First-principles data

formula, symmetry, system, method, average surface energy [J m⁻²], isotropic part of the mean tensile surface stress [N/m]
La3Cu2Sn2, Immm, "(101) surface, ending in La over La and Sn and, on the other side, ending in La over Sn", r²SCAN, 1.05, 0.7